Computed values

Formula	System	Method	Remark	Result
the aqueous cleavage of the Si-Si bond of Si(SiH3)(OH)2-SiH3 (a cluster model of silicon) by HF2⁻	6 further explicit waters, etchant at 1 mol/L, associative path	ωB97M-V/C-PCM//B3LYP-D4	this method missed its lab check; the change with temperature is unreliable	log10(k_Eyring/s⁻¹) per bond at 80 °C with 1 mol/L etchant 3.1
aqueous oxidation of the Si-Sb bond of SiH2(OH)-SbH2 (a cluster model of antimony-doped silicon) by H2SO5	one-step oxidation mechanism, with 3 additional explicit waters, etchant as a preformed complex at 1 M	LC-ωPBE-D3(BJ)/SMD//B3LYP-D4	this method missed its lab check; the change with temperature is unreliable; a lower path may exist	log10 of the Eyring rate constant per bond (s⁻¹) at 80 °C and 1 M preassociated etchant 1.7; log10 of the Eyring rate constant per bond (s⁻¹) at 130 °C and 1 M preassociated etchant 2.0
hydrolytic cleavage of the silicon–oxygen bond of the SiO₂ model compound Si(OSiH₃)(OH)₂-OSiH₃ by H₃O⁺ in aqueous acid	4 additional explicit water molecules, 1 M etchant, associative mechanism	LC-ωPBE-D3(BJ)/SMD//B3LYP-D4	this method missed its lab check; the change with temperature is unreliable; probably too high, as the hydronium must stay beside the bond	log10(k_Eyring/s⁻¹) per bond at 80 °C with 1 mol/L etchant -0.6; log10(k_Eyring/s⁻¹) per bond at 160 °C with 1 mol/L etchant -0.2
wet-etch step in which HF in water breaks the Si-O bond of the SiO₂ cluster model Si(OH)₃-OSi(OH)₃	no further explicit solvent waters, etchant at 1 M, associative pathway	LC-ωPBE-D3(BJ)/SMD//B3LYP-D4	this method missed its lab check; the change with temperature is unreliable	log10(k_Eyring/s⁻¹) per bond at 80 °C with 1 mol/L etchant -2.9
NH₃-promoted Si–O hydrolysis in water of Si(CH₃)₂(OH)-OSi(OH)₃ (a cluster model of low-k organosilicate glass)	3 additional explicit water molecules, 1 M etchant, associative mechanism	ωB97M-V/C-PCM//B3LYP-D4	this method missed its lab check; the change with temperature is unreliable	log10(k_Eyring/s⁻¹) per bond at 80 °C with 1 mol/L etchant -2.8
the aqueous cleavage of the Si-O bond of Si(OH)3-OH by F⁻	4 further explicit waters, etchant at 1 mol/L, associative path	PBE0-D3(BJ)/SMD//B3LYP-D4	this method missed its lab check; the change with temperature is unreliable	log10(k_Eyring/s⁻¹) per bond at 80 °C with 1 mol/L etchant 1.0
Si-Si bond cleavage in SiF₃-SiH(SiH₃)₂ (a cluster model of silicon) by HF₂⁻ in aqueous solution	3 additional explicit water molecules, 1 M etchant, associative mechanism	ωB97M-V/C-PCM//B3LYP-D4	this method missed its lab check; the change with temperature is unreliable	log10(k_Eyring/s⁻¹) per bond at 80 °C with 1 mol/L etchant 4.8
hydrolytic splitting of the Ge–Ge bond of the Ge model cluster Ge(OH)₃-GeH₃ in water with the help of H₃PO₄	3 additional explicit water molecules, 1 M etchant, associative mechanism	PBE0-D3(BJ)/SMD//B3LYP-D4	this method missed its lab check; the change with temperature is unreliable; ωB97M-V's barriers for Ge and SiGe are far above those from measured etch rates	log10(k_Eyring/s⁻¹) per bond at 80 °C with 1 mol/L etchant -11.6; log10(k_Eyring/s⁻¹) per bond at 160 °C with 1 mol/L etchant -9.0
the aqueous cleavage of the Sn-O bond of Sn(OH)3-OSn(OH)3 (a cluster model of SnO2) by H3PO4	1 further explicit water, etchant at 1 mol/L, a path on which the metal first binds the new group	r²SCAN-D4/SMD//B3LYP-D4	this method missed its lab check; the change with temperature is unreliable; rough, as its top isn't a saddle; the metal has fewer neighbors than in many solids, so may react far more easily than its film; the metal may hold too few waters; ωB97M-V's barriers on metals are below measured ones; forms with a further bridge, which can be much lower, were left out	log10(k_Eyring/s⁻¹) per bond at 80 °C with 1 mol/L etchant 5.6; log10(k_Eyring/s⁻¹) per bond at 160 °C with 1 mol/L etchant 6.9
breaking of the Si-O bond in a cluster model of SiO₂, Si(OH)F₂-OSiH₃, on reaction with OH⁻ in the aqueous phase	2 additional explicit water molecules, 1 M etchant, associative mechanism	DLPNO-CCSD(T)/CBS//B3LYP-D4 plus ωB97M-V/SMD solvation	this method missed its lab check; the change with temperature is unreliable	log10(k_Eyring/s⁻¹) per bond at 80 °C with 1 mol/L etchant 3.9
the aqueous cleavage of the Zr-O bond of Zr(OH)3-OZr(OH)3 (a cluster model of ZrO2) by H2SO4	3 further explicit waters, etchant at 1 mol/L, its parts already together, a path on which the metal first binds the new group	PBE0-D3(BJ)/SMD//B3LYP-D4	this method missed its lab check; the change with temperature is unreliable; the metal has fewer neighbors than in many solids, so may react far more easily than its film; the metal may hold too few waters; ωB97M-V's barriers on metals are below measured ones; forms with a further bridge, which can be much lower, were left out	log10 of the Eyring rate constant per bond (s⁻¹) at 80 °C and 1 M preassociated etchant 6.1; log10 of the Eyring rate constant per bond (s⁻¹) at 160 °C and 1 M preassociated etchant 7.3
the aqueous cleavage of the Si-N bond of Si(OH)3-NHSiH3 (a cluster model of silicon nitride) by H3PO4	2 further explicit waters, etchant at 1 mol/L, associative path	PBE0-D3(BJ)/SMD//B3LYP-D4	this method missed its lab check; the change with temperature is unreliable; ωB97M-V's Si-N barriers are far below those from measured etch rates	log10(k_Eyring/s⁻¹) per bond at 80 °C with 1 mol/L etchant 6.0; log10(k_Eyring/s⁻¹) per bond at 160 °C with 1 mol/L etchant 5.4
the aqueous oxidation of the Ge-H bond of Ge(GeH3)3-H (a cluster model of germanium) by H2O2 with HCl	3 further explicit waters, etchant at 1 mol/L, its parts already together, one-step oxidation	r²SCAN-D4/SMD//B3LYP-D4	this method missed its lab check; the change with temperature is unreliable; ωB97M-V's barriers for Ge and SiGe are far above those from measured etch rates	log10 of the Eyring rate constant per bond (s⁻¹) at 80 °C and 1 M preassociated etchant 0.6
wet-etch step in which HF in water breaks the Si-Ge bond of the SiGe cluster model Si(OH)F₂-GeH₃	3 additional explicit water molecules, 1 M etchant, associative mechanism	ωB97M-V/C-PCM//B3LYP-D4	this method missed its lab check; the change with temperature is unreliable; ωB97M-V's barriers for Ge and SiGe are far above those from measured etch rates	log10(k_Eyring/s⁻¹) per bond at 80 °C with 1 mol/L etchant -0.7
wet-etch step in which HF in water breaks the Si-O bond of the SiO₂ cluster model Si(OH)₂F-OSi(OH)₃	6 additional explicit water molecules, 1 M etchant, associative mechanism	PBE0-D3(BJ)/SMD//B3LYP-D4	this method missed its lab check; the change with temperature is unreliable	log10(k_Eyring/s⁻¹) per bond at 80 °C with 1 mol/L etchant 5.9
the aqueous cleavage of the Si-Si bond of SiH(SiH3)(OH)-SiH3 (a cluster model of silicon) by F⁻ with NH4⁺	3 further explicit waters, etchant at 1 mol/L, its parts already together, associative path	LC-ωPBE-D3(BJ)/SMD//B3LYP-D4	this method missed its lab check; the change with temperature is unreliable	log10 of the Eyring rate constant per bond (s⁻¹) at 80 °C and 1 M preassociated etchant -0.3
peracetic acid/HF-mediated oxidation of the Ge-Ge bond of GeH₂(OH)-GeH₃ (cluster model for Ge) in water	3 extra explicit H2O, preassociated etchant at 1 mol/L, multistep oxidation	PBE0-D3(BJ)/SMD//B3LYP-D4	this method missed its lab check; the change with temperature is unreliable; ωB97M-V's barriers for Ge and SiGe are far above those from measured etch rates	log10 of the Eyring rate constant per bond (s⁻¹) at 80 °C and 1 M preassociated etchant -2.7
wet-etch step in which HF in water breaks the Al-N bond of the AlN cluster model Al(OH)F(H₂O)-NHAl(OH)₂(H₂O)	3 extra explicit H2O, [etchant] = 1 M, incoming ligand coordinates to the metal first	ωB97M-V/C-PCM//B3LYP-D4	this method missed its lab check; the change with temperature is unreliable; the metal has fewer neighbors than in many solids, so may react far more easily than its film; the metal may hold too few waters; ωB97M-V's barriers on metals are below measured ones; forms with a further bridge, which can be much lower, were left out	log10(k_Eyring/s⁻¹) per bond at 80 °C with 1 mol/L etchant 4.0
wet-etch step in which H₃PO₄ in water breaks the W-O bond of the WO₃ cluster model WO₂(OH)-OWO₂OH	4 extra explicit H2O, [etchant] = 1 M, incoming ligand coordinates to the metal first	ωB97M-V/C-PCM//B3LYP-D4	this method missed its lab check; the change with temperature is unreliable; B3LYP-D4 and ωB97M-V disagree, so the saddle may be misplaced; the metal has fewer neighbors than in many solids, so may react far more easily than its film; the metal may hold too few waters; ωB97M-V's barriers on metals are below measured ones; forms with a further bridge, which can be much lower, were left out	log10(k_Eyring/s⁻¹) per bond at 80 °C with 1 mol/L etchant 0.1; log10(k_Eyring/s⁻¹) per bond at 160 °C with 1 mol/L etchant 2.2
HF-mediated Si–N bond cleavage in the Si(OH)₃-NHSiH₃ cluster model of SiN_x in water	4 additional explicit water molecules, 1 M etchant, associative mechanism	PBE0-D3(BJ)/SMD//B3LYP-D4	this method missed its lab check; the change with temperature is unreliable; ωB97M-V's Si-N barriers are far below those from measured etch rates	log10(k_Eyring/s⁻¹) per bond at 80 °C with 1 mol/L etchant 3.0
wet-etch step in which HF in water breaks the In-As bond of the InAs cluster model In(OH)₂(H₂O)-AsH₂	6 extra explicit H2O, [etchant] = 1 M, incoming ligand coordinates to the metal first	PBE0-D3(BJ)/SMD//B3LYP-D4	this method missed its lab check; the change with temperature is unreliable; the metal has fewer neighbors than in many solids, so may react far more easily than its film; the metal may hold too few waters; ωB97M-V's barriers on metals are below measured ones	log10(k_Eyring/s⁻¹) per bond at 80 °C with 1 mol/L etchant 0.2
Si-Ge bond breaking by F⁻(aq) in SiGe modeled as a Si(GeH₃)(SiH₃)(OH)-GeH₃ cluster	3 additional explicit water molecules, 1 M etchant, associative mechanism	PBE0-D3(BJ)/SMD//B3LYP-D4	this method missed its lab check; the change with temperature is unreliable; ωB97M-V's barriers for Ge and SiGe are far above those from measured etch rates	log10(k_Eyring/s⁻¹) per bond at 80 °C with 1 mol/L etchant 3.7
aqueous cleavage of the Si-C bond of SiF₃-CH₂F (a cluster model of a low-k film, as made or after a plasma) by acid hydrolysis with H₃O⁺	3 additional explicit water molecules, 1 M etchant, associative mechanism	r²SCAN-D4/SMD//B3LYP-D4	this method missed its lab check; the change with temperature is unreliable; probably too high, as the hydronium must stay beside the bond	log10(k_Eyring/s⁻¹) per bond at 80 °C with 1 mol/L etchant -10.7; log10(k_Eyring/s⁻¹) per bond at 160 °C with 1 mol/L etchant -8.4
the aqueous cleavage of the Si-Si bond of Si(NH2)3-SiH3 (a cluster model of silicon-rich nitride) by HF2⁻	3 further explicit waters, etchant at 1 mol/L, associative path	r²SCAN-D4/SMD//B3LYP-D4	this method missed its lab check; the change with temperature is unreliable; probably overstates the barrier, as another protonated group would leave first; a lower path may exist	log10(k_Eyring/s⁻¹) per bond at 80 °C with 1 mol/L etchant 3.3
HCl-induced cleavage of the Sn-O bond in the Sn(OH)₃-OIn(OH)₂(H₂O) cluster model of an In, Ga, Zn or Sn oxide (e.g. IGZO or ITO), in aqueous solution	3 additional explicit water molecules, 1 M preassociated etchant, incoming ligand binds to the metal first	LC-ωPBE-D3(BJ)/SMD//B3LYP-D4	this method missed its lab check; the change with temperature is unreliable; the metal has fewer neighbors than in many solids, so may react far more easily than its film; the metal may hold too few waters; ωB97M-V's barriers on metals are below measured ones; forms with a further bridge, which can be much lower, were left out	log10 of the Eyring rate constant per bond (s⁻¹) at 80 °C and 1 M preassociated etchant 5.2
aqueous cleavage of the Si-H bond of Si(OH)3-H by F⁻ with NH4⁺	3 more waters included explicitly, 1 mol dm⁻³ etchant with its components already associated, proceeds associatively	LC-ωPBE-D3(BJ)/SMD//B3LYP-D4	this method missed its lab check; the change with temperature is unreliable	log10 of the Eyring rate constant per bond (s⁻¹) at 80 °C and 1 M preassociated etchant -0.9
Si–N bond cleavage in the silicon nitride cluster model Si(OH)F₂-NHSiH₃ by HF with H₃PO₄ in aqueous solution	3 more waters included explicitly, 1 mol dm⁻³ etchant with its components already associated, proceeds associatively	LC-ωPBE-D3(BJ)/SMD//B3LYP-D4	this method missed its lab check; the change with temperature is unreliable; ωB97M-V's Si-N barriers are far below those from measured etch rates	log10 of the Eyring rate constant per bond (s⁻¹) at 80 °C and 1 M preassociated etchant 5.6; log10 of the Eyring rate constant per bond (s⁻¹) at 160 °C and 1 M preassociated etchant 5.1
the aqueous cleavage of the Si-P bond of Si(OH)3-PH2 (a cluster model of phosphorus-doped silicon) by HF	3 further explicit waters, etchant at 1 mol/L, associative path	r²SCAN-D4/SMD//B3LYP-D4	this method missed its lab check; the change with temperature is unreliable	log10(k_Eyring/s⁻¹) per bond at 80 °C with 1 mol/L etchant 3.1
hydrolytic cleavage of the tin–oxygen bond of the SnO₂ model compound Sn(OH)₂F-OSn(OH)₃ by H₃O⁺ in aqueous acid	hydrolysis in 1 M etchant with 3 extra explicit solvent waters	PBE0-D3(BJ)/SMD//B3LYP-D4	this method missed its lab check; the change with temperature is unreliable; the metal has fewer neighbors than in many solids, so may react far more easily than its film; the metal may hold too few waters; ωB97M-V's barriers on metals are below measured ones; forms with a further bridge, which can be much lower, were left out	log10(k_Eyring/s⁻¹) per bond at 80 °C with 1 mol/L etchant 5.7; log10(k_Eyring/s⁻¹) per bond at 160 °C with 1 mol/L etchant 6.9
the aqueous cleavage of the Si-F bond of Si(OH)3-F by OH⁻	no further explicit waters, etchant at 1 mol/L, associative path	LC-ωPBE-D3(BJ)/SMD//B3LYP-D4	this method missed its lab check; the change with temperature is unreliable; with so few waters the barrier may be far off	log10(k_Eyring/s⁻¹) per bond at 80 °C with 1 mol/L etchant 3.8
oxidation of the Ge–Si bond in the SiGe cluster model Ge(SiH₃)(OH)₂-SiH₃ by H₂O₂ in aqueous solution	explicit solvation by 6 extra waters, 1 molar etchant, oxidation in more than one elementary step	ωB97M-V/C-PCM//B3LYP-D4	this method missed its lab check; the change with temperature is unreliable; ωB97M-V's barriers for Ge and SiGe are far above those from measured etch rates	log10(k_Eyring/s⁻¹) per bond at 80 °C with 1 mol/L etchant -2.4
aqueous oxidation of the Si-Sb bond of SiH2(OH)-SbH2 (a cluster model of antimony-doped silicon) by HO2⁻	explicit solvation by 3 extra waters, 1 molar etchant, oxidation in more than one elementary step	PBE0-D3(BJ)/SMD//B3LYP-D4	this method missed its lab check; the change with temperature is unreliable	log10(k_Eyring/s⁻¹) per bond at 80 °C with 1 mol/L etchant 6.5